## missing O atom with 2 H atoms added, near the boundary of amorphous Al2O3 on amorphous SiO2, at a depth of 1.7 Å in amorphous SiO2 from interface 1
HSE06 hybrid DFT results
remark: one site in one model; shallow levels aren't counted; the passivant doesn't stay bonded at the defect; includes a wider rearrangement of the stack
stable charge state q at EF = EV (amorphous Al2O3): 4 e
stable defect charge for the Fermi level at the bottom of the conduction band of amorphous Al2O3: 0.00 e